Within PET-OMat-S (machine-learned potential), tetragonal strontium disilicide is found to have a softest optical mode frequency at q = 0 (negative if unstable) of 118.6 1/cm.